Experimentally, Ca2GeO4 (cunyite, Pnma) has a thermal conductivity of 0.03 W/(cm K) (298 K, Cr4+-doped laser crystal). With r2SCAN meta-GGA, we obtain for Ca2GeO4 (P2_1/c, no. 14) a lattice thermal conductivity along the a axis at 300 K from the Boltzmann transport equation with r2SCAN of 2.04 W/(m K), a κph(300 K) parallel to b from the Peierls–Boltzmann equation at the r²SCAN level of 2.51 W/(m K), a lattice thermal conductivity along the c axis at 300 K (BTE, r2SCAN) of 2.16 W/(m K), a phonon mean free path at 50% cumulative lattice thermal conductivity at 300 K (BTE, r2SCAN) of 8.7 nm, a mean κ_lat at 300 K with no phonon–isotope scattering (r2SCAN phonon BTE) of 2.25 W/(m K) and a r2SCAN BTE 4ph share of heat-carrying phonon scattering at T = 300 K of 16.5 %.
Calculations on PdTeCl2 (P-1, no. 2) with r2SCAN+rVV10 yield a lattice thermal conductivity along the a axis at 300 K from the Boltzmann transport equation with r2SCAN of 2.44 W/(m K), a κph(300 K) parallel to b from the Peierls–Boltzmann equation at the r²SCAN level of 2.96 W/(m K), a lattice thermal conductivity along the c axis at 300 K (BTE, r2SCAN) of 1.13 W/(m K), a phonon mean free path at 50% cumulative lattice thermal conductivity at 300 K (BTE, r2SCAN) of 16.1 nm, a mean κ_lat at 300 K with no phonon–isotope scattering (r2SCAN phonon BTE) of 2.18 W/(m K) and a r2SCAN BTE 4ph share of heat-carrying phonon scattering at T = 300 K of 9.0 %.
Experiment gives Al2O3 (corundum, R-3c) a thermal conductivity of 0.3 W/(cm K), or 30 W/(m K) (in the basal plane, 298 K). Experiment gives Al2O3 (sapphire, R-3c) a thermal conductivity of 0.42 W/(cm K) (single crystal, along c). With r2SCAN meta-GGA, we obtain for Rh2O3(II)-type Al2O3 a lattice thermal conductivity along the a axis at 300 K from the Boltzmann transport equation with r2SCAN of 19.54 W/(m K), a κph(300 K) parallel to b from the Peierls–Boltzmann equation at the r²SCAN level of 23.37 W/(m K), a lattice thermal conductivity along the c axis at 300 K (BTE, r2SCAN) of 19.73 W/(m K), a phonon mean free path at 50% cumulative lattice thermal conductivity at 300 K (BTE, r2SCAN) of 30.2 nm, a r2SCAN BTE 4ph share of heat-carrying phonon scattering at T = 300 K of 3.0 % and a maximum directional lattice thermal conductivity at 300 K from the Boltzmann transport equation with r2SCAN of 23.37 W/(m K).
With r2SCAN meta-GGA, we obtain for Cu2MgSiSeS3 (Cm) a lattice thermal conductivity along the a axis at 300 K from the Boltzmann transport equation with r2SCAN of 5.53 W/(m K), a κph(300 K) parallel to b from the Peierls–Boltzmann equation at the r²SCAN level of 5.64 W/(m K), a lattice thermal conductivity along the c axis at 300 K (BTE, r2SCAN) of 5.23 W/(m K), a phonon mean free path at 50% cumulative lattice thermal conductivity at 300 K (BTE, r2SCAN) of 136.4 nm, a mean κ_lat at 300 K with no phonon–isotope scattering (r2SCAN phonon BTE) of 5.38 W/(m K) and a r2SCAN BTE 4ph share of heat-carrying phonon scattering at T = 300 K of 12.5 %.
Calculations on Hf3Al3N (Fd-3m) with r2SCAN meta-GGA (remark: without scattering by electrons; metallic, and in good metals electrons carry most of the heat; the lattice part leaves out scattering by electrons, so may be too high) yield a lattice thermal conductivity along the a axis at 300 K from the Boltzmann transport equation with r2SCAN of 6.21 W/(m K), a κph(300 K) parallel to b from the Peierls–Boltzmann equation at the r²SCAN level of 6.21 W/(m K), a lattice thermal conductivity along the c axis at 300 K (BTE, r2SCAN) of 6.21 W/(m K), a mean κ_lat at 300 K with no phonon–isotope scattering (r2SCAN phonon BTE) of 6.28 W/(m K) and a maximum directional lattice thermal conductivity at 300 K from the Boltzmann transport equation with r2SCAN of 6.21 W/(m K).
Calculations on Ag2SnTe2Se (Cmc2_1, no. 36) with r2SCAN meta-GGA yield a lattice thermal conductivity along the a axis at 300 K from the Boltzmann transport equation with r2SCAN of 0.61 W/(m K), a κph(300 K) parallel to b from the Peierls–Boltzmann equation at the r²SCAN level of 0.60 W/(m K), a lattice thermal conductivity along the c axis at 300 K (BTE, r2SCAN) of 0.69 W/(m K), a phonon mean free path at 50% cumulative lattice thermal conductivity at 300 K (BTE, r2SCAN) of 36.1 nm, a mean κ_lat at 300 K with no phonon–isotope scattering (r2SCAN phonon BTE) of 0.64 W/(m K) and a r2SCAN BTE 4ph share of heat-carrying phonon scattering at T = 300 K of 31.8 %.
With r2SCAN+rVV10, we obtain for Zn2GeSe4 (I-42m, no. 121) a lattice thermal conductivity along the a axis at 300 K from the Boltzmann transport equation with r2SCAN of 5.74 W/(m K), a κph(300 K) parallel to b from the Peierls–Boltzmann equation at the r²SCAN level of 5.74 W/(m K), a lattice thermal conductivity along the c axis at 300 K (BTE, r2SCAN) of 9.22 W/(m K), a phonon mean free path at 50% cumulative lattice thermal conductivity at 300 K (BTE, r2SCAN) of 85.6 nm, a mean κ_lat at 300 K with no phonon–isotope scattering (r2SCAN phonon BTE) of 7.13 W/(m K) and a r2SCAN BTE 4ph share of heat-carrying phonon scattering at T = 300 K of 9.2 %.
With r2SCAN meta-GGA, we obtain for MgGaON (Pca2_1, no. 29) a lattice thermal conductivity along the a axis at 300 K from the Boltzmann transport equation with r2SCAN of 55.23 W/(m K), a κph(300 K) parallel to b from the Peierls–Boltzmann equation at the r²SCAN level of 41.50 W/(m K), a lattice thermal conductivity along the c axis at 300 K (BTE, r2SCAN) of 65.29 W/(m K), a phonon mean free path at 50% cumulative lattice thermal conductivity at 300 K (BTE, r2SCAN) of 179.2 nm, a mean κ_lat at 300 K with no phonon–isotope scattering (r2SCAN phonon BTE) of 57.26 W/(m K) and a r2SCAN BTE 4ph share of heat-carrying phonon scattering at T = 300 K of 2.7 %.
Calculations on orthorhombic MgGeN2 (Pna2_1, no. 33) with r2SCAN+rVV10 yield a lattice thermal conductivity along the a axis at 300 K from the Boltzmann transport equation with r2SCAN of 63.30 W/(m K), a κph(300 K) parallel to b from the Peierls–Boltzmann equation at the r²SCAN level of 67.07 W/(m K), a lattice thermal conductivity along the c axis at 300 K (BTE, r2SCAN) of 68.73 W/(m K), a phonon mean free path at 50% cumulative lattice thermal conductivity at 300 K (BTE, r2SCAN) of 283.2 nm, a mean κ_lat at 300 K with no phonon–isotope scattering (r2SCAN phonon BTE) of 73.42 W/(m K) and a r2SCAN BTE 4ph share of heat-carrying phonon scattering at T = 300 K of 1.9 %.
With r2SCAN+rVV10, we obtain for Mg3CdTe4 (P-4m2) a lattice thermal conductivity along the a axis at 300 K from the Boltzmann transport equation with r2SCAN of 6.60 W/(m K), a κph(300 K) parallel to b from the Peierls–Boltzmann equation at the r²SCAN level of 6.60 W/(m K), a lattice thermal conductivity along the c axis at 300 K (BTE, r2SCAN) of 4.83 W/(m K), a phonon mean free path at 50% cumulative lattice thermal conductivity at 300 K (BTE, r2SCAN) of 122.8 nm, a mean κ_lat at 300 K with no phonon–isotope scattering (r2SCAN phonon BTE) of 6.16 W/(m K) and a r2SCAN BTE 4ph share of heat-carrying phonon scattering at T = 300 K of 18.2 %.
Calculations on CaMgF4 (C2/c) with r2SCAN meta-GGA yield a lattice thermal conductivity along the a axis at 300 K from the Boltzmann transport equation with r2SCAN of 4.86 W/(m K), a κph(300 K) parallel to b from the Peierls–Boltzmann equation at the r²SCAN level of 3.52 W/(m K), a lattice thermal conductivity along the c axis at 300 K (BTE, r2SCAN) of 4.82 W/(m K), a phonon mean free path at 50% cumulative lattice thermal conductivity at 300 K (BTE, r2SCAN) of 12.1 nm, a mean κ_lat at 300 K with no phonon–isotope scattering (r2SCAN phonon BTE) of 4.30 W/(m K) and a r2SCAN BTE 4ph share of heat-carrying phonon scattering at T = 300 K of 8.2 %.
Calculations on MgAl2GeN4 (I-42m) with r2SCAN meta-GGA yield a lattice thermal conductivity along the a axis at 300 K from the Boltzmann transport equation with r2SCAN of 93.52 W/(m K), a κph(300 K) parallel to b from the Peierls–Boltzmann equation at the r²SCAN level of 93.52 W/(m K), a lattice thermal conductivity along the c axis at 300 K (BTE, r2SCAN) of 90.02 W/(m K), a phonon mean free path at 50% cumulative lattice thermal conductivity at 300 K (BTE, r2SCAN) of 190.6 nm, a mean κ_lat at 300 K with no phonon–isotope scattering (r2SCAN phonon BTE) of 104.73 W/(m K) and a r2SCAN BTE 4ph share of heat-carrying phonon scattering at T = 300 K of 1.5 %.
With r2SCAN meta-GGA, we obtain for LiTaO2 (P6_3/mmc, no. 194) a lattice thermal conductivity along the a axis at 300 K from the Boltzmann transport equation with r2SCAN of 36.02 W/(m K), a κph(300 K) parallel to b from the Peierls–Boltzmann equation at the r²SCAN level of 36.02 W/(m K), a lattice thermal conductivity along the c axis at 300 K (BTE, r2SCAN) of 8.01 W/(m K), a phonon mean free path at 50% cumulative lattice thermal conductivity at 300 K (BTE, r2SCAN) of 40.9 nm, a mean κ_lat at 300 K with no phonon–isotope scattering (r2SCAN phonon BTE) of 26.80 W/(m K) and a r2SCAN BTE 4ph share of heat-carrying phonon scattering at T = 300 K of 8.3 %.
When CaSiO3 (P-1) is measured, the thermal conductivity is 4.04 W/(m K) (wollastonite, 298 K) and the thermal conductivity is 2.6 W/(m K) (wollastonite, ceramic). Calculations on breyite (CaSiO3) (P-1, no. 2) with r2SCAN meta-GGA yield a lattice thermal conductivity along the a axis at 300 K from the Boltzmann transport equation with r2SCAN of 2.80 W/(m K), a κph(300 K) parallel to b from the Peierls–Boltzmann equation at the r²SCAN level of 2.76 W/(m K), a lattice thermal conductivity along the c axis at 300 K (BTE, r2SCAN) of 2.75 W/(m K), a phonon mean free path at 50% cumulative lattice thermal conductivity at 300 K (BTE, r2SCAN) of 17.6 nm, a mean κ_lat at 300 K with no phonon–isotope scattering (r2SCAN phonon BTE) of 2.92 W/(m K) and a r2SCAN BTE 4ph share of heat-carrying phonon scattering at T = 300 K of 7.2 %.
Calculations on MgHgSn2P4 (I-4, no. 82) with r2SCAN+rVV10 yield a lattice thermal conductivity along the a axis at 300 K from the Boltzmann transport equation with r2SCAN of 4.81 W/(m K), a κph(300 K) parallel to b from the Peierls–Boltzmann equation at the r²SCAN level of 4.81 W/(m K), a lattice thermal conductivity along the c axis at 300 K (BTE, r2SCAN) of 3.84 W/(m K), a phonon mean free path at 50% cumulative lattice thermal conductivity at 300 K (BTE, r2SCAN) of 125.8 nm, a mean κ_lat at 300 K with no phonon–isotope scattering (r2SCAN phonon BTE) of 4.61 W/(m K) and a r2SCAN BTE 4ph share of heat-carrying phonon scattering at T = 300 K of 20.8 %.
With r2SCAN meta-GGA, we obtain for Na2ZnSiO4 (Pc, no. 7) a lattice thermal conductivity along the a axis at 300 K from the Boltzmann transport equation with r2SCAN of 5.12 W/(m K), a κph(300 K) parallel to b from the Peierls–Boltzmann equation at the r²SCAN level of 4.19 W/(m K), a lattice thermal conductivity along the c axis at 300 K (BTE, r2SCAN) of 5.82 W/(m K), a phonon mean free path at 50% cumulative lattice thermal conductivity at 300 K (BTE, r2SCAN) of 55.1 nm, a mean κ_lat at 300 K with no phonon–isotope scattering (r2SCAN phonon BTE) of 5.36 W/(m K) and a r2SCAN BTE 4ph share of heat-carrying phonon scattering at T = 300 K of 10.0 %.